Compound; Case; Theory; Remark; Lowest-energy removal cost among the sites examined, any ligands taken off the surface [eV]
initially bare amorphous InGaZnO4, after replacing 6.0 O per nm² by 2 Cl each; removal of one surface atom as GaCl3(g), 1.16 nm² cell; RPBE//r2SCAN+rVV10; "not checked against measurements; a rebuilt layer, which a real surface needn't reach; an upper bound; one patch of a glass that a learned potential made"; -0.33